{"compound": "decomposition of adsorbed CH2C(CH2)CO to adsorbed CH2CCH2 and adsorbed CO on the Ru(10-11) surface", "method": "optB88-vdW//rev-vdW-DF2", "remark": "the same calculation in rev-vdW-DF2 missed its lab check", "activation barrier from the adsorbed reactant [eV]": 0.53}
{"compound": "dissociation of adsorbed Mo((CH3)3CN)(N(CH3)2) into Mo(N(CH3)2)* and (CH3)3CN* on Mo(111)", "method": "RPBE//rev-vdW-DF2", "activation barrier from the adsorbed reactant [eV]": 1.35}